Simulation summary

compound  space group  case  method  remark  result
SrYPb6  Fm-3m, No. 225  gallium-on-lead substitution, site fraction 1/24  DFT-PBEsol  -  electronic density of states near the Fermi level (within about 0.4 eV) 0.428 states/eV per atom
rhombohedral LaCuO3  -  tantalum-on-copper substitution, site fraction 1/8  DFT-r2SCAN  -  electronic density of states near the Fermi level (within about 0.4 eV) 0.254 states/eV per atom
NbRu3Al2  P4/mmm, No. 123  gallium-on-aluminum substitution, site fraction 1/8  DFT-HSE06  -  electronic density of states near the Fermi level (within about 0.4 eV) 0.260 states/eV per atom
ScCu3Ga2  P6_3/mmc, No. 194  hafnium-on-scandium substitution, site fraction 1/6  HSEsol  -  electronic density of states near the Fermi level (within about 0.4 eV) 0.278 states/eV per atom
La2Pd6Sn  P-3  neutral La interstitial, 27-atom cell  HSE12s  doubtful: the average over energy may be far from the value at the Fermi level itself, and can even change the other way  electronic density of states near the Fermi level (within about 0.4 eV) 0.423 states/eV per atom
V2CuAl  P4/mmm, No. 123  -  HSEsol  -  electronic density of states near the Fermi level (within about 0.4 eV) 0.633 states/eV per atom
ZrMnGe2  P4/nmm  V substituting for Mn, 1 in 8  DFT-r2SCAN  doubtful  electronic density of states near the Fermi level (within about 0.4 eV) 0.432 states/eV per atom; spin polarisation of the electronic states near the Fermi level 5.71 %; M_tot per cell 21.89 μB; highest spin magnetic moment among all atomic sites 3.756 μB
Y3SnTe2  C2/c  P substituting for Te (site 2 of 2), 1 in 12  HSE12s  -  electronic density of states near the Fermi level (within about 0.4 eV) 0.255 states/eV per atom
Ba2GaTe4  P2_1/m, No. 11  -  r2SCAN+D3(BJ)-ATM  doubtful  electronic density of states near the Fermi level (within about 0.4 eV) 0.035 states/eV per atom
ZrPt6Sn  P4/mmm  Si substituting for Sn, 1 in 4  DFT-PBEsol  -  electronic density of states near the Fermi level (within about 0.4 eV) 0.319 states/eV per atom
MoSi3C4  Pmm2, No. 25  neutral molybdenum vacancy defect, supercell size: 32 atoms  DFT-r2SCAN  -  electronic density of states near the Fermi level (within about 0.4 eV) 0.260 states/eV per atom
Mg2InGa  P4/mmm, No. 123  zinc-on-indium substitution, dopant: Zn, 12.5%  DFT-PBEsol  -  electronic density of states near the Fermi level (within about 0.4 eV) 0.374 states/eV per atom
Sc5S7  C2/m, No. 12  neutral sulfur vacancy defect (site 4 of 4), supercell size: 36 atoms  DFT (LDA)  -  electronic density of states near the Fermi level (within about 0.4 eV) 0.345 states/eV per atom
Rh5NiIn6  P2/m  -  optB88-vdW  -  electronic density of states near the Fermi level (within about 0.4 eV) 0.438 states/eV per atom
hexagonal V5Si3  -  antimony-on-silicon substitution, site fraction 1/12  DFT-PBEsol  -  electronic density of states near the Fermi level (within about 0.4 eV) 0.835 states/eV per atom; M_tot per cell 0.000 μB; highest spin magnetic moment among all atomic sites 0.000 μB
RbTi5Se8  C2/m  -  r2SCAN+SOC  -  electronic density of states near the Fermi level (within about 0.4 eV) 0.657 states/eV per atom
Zr2Rh2In  P4/mbm  -  DFT-r2SCAN  -  electronic density of states near the Fermi level (within about 0.4 eV) 0.624 states/eV per atom
Nb6WPt  I4/mmm, No. 139  neutral niobium antisite on the platinum site, supercell size: 32 atoms  WC  -  electronic density of states near the Fermi level (within about 0.4 eV) 0.839 states/eV per atom
B11 TiAg  P4/nmm  W substituting for Ag, 1 in 16  DFT-HSE06  -  electronic density of states near the Fermi level (within about 0.4 eV) 0.385 states/eV per atom
Mg14GaSn  P4/mmm, No. 123  neutral gallium self-interstitial, supercell size: 32 atoms  DFT-PBEsol  -  electronic density of states near the Fermi level (within about 0.4 eV) 0.396 states/eV per atom
RhIn2  I4/mcm, No. 140  neutral boron interstitial, supercell size: 24 atoms  HISS  -  electronic density of states near the Fermi level (within about 0.4 eV) 0.346 states/eV per atom
UMoC2  Pnma  W substituting for Mo, 12.5% W  DFT-PBEsol  -  electronic density of states near the Fermi level (within about 0.4 eV) 0.928 states/eV per atom
Ti3V3C5N  P4/mmm  neutral V vacancy (next to 6 C), 48-atom cell  r2SCAN+D3(BJ)-ATM  doubtful  electronic density of states near the Fermi level (within about 0.4 eV) 0.385 states/eV per atom; spin polarisation of the electronic states near the Fermi level 12.44 %; M_tot per cell 2.166 μB; highest spin magnetic moment among all atomic sites 1.002 μB
Zr3InN2  P6_3/mmc, No. 194  boron-on-nitrogen substitution, site fraction 1/12  DFT-HSE06  -  electronic density of states near the Fermi level (within about 0.4 eV) 0.369 states/eV per atom